DFT results

aqueous [Ge(C2O4)(OH)2(H2O)2], octahedral, singlet, ligand bound by 2 carboxyl O; ligand, in any protonation state: oxalate by B3LYP-D4/C-PCM with no outer waters => highest vibrational wavenumber in the harmonic approximation 3793 1/cm